Simulation summary

The band of the rock of SiH3 bonded to Si (2 modes per cell) at the reacting site after the step SiH4(g) → SiH3* + H* (at an adatom and the nearest rest atom (bare Si and bare Si)) on clean Si(111)-2×2 with adatoms (1.5 nm² surface cell) was studied in rev-vdW-DF2 (remark: the product may have lower forms), where its intensity-weighted average harmonic wavenumber equals 501 cm^-1.

Within rev-vdW-DF2, the band of the rock of CH3 bonded to Si (the highest in wavenumber of 3 such; 3 modes per cell) at the reacting site after the step O-H* + SiMe3(OEt) → O-SiMe3* + EtOH on a-SiO2 terminated by OH at an areal density of 4.1 nm⁻² (1.5 nm² surface cell) (remark: such values missed their lab check in r2SCAN+rVV10; one small patch, and a learned potential made the glass; the product may have lower forms) is found to have an intensity-weighted average harmonic wavenumber of 846 cm^-1.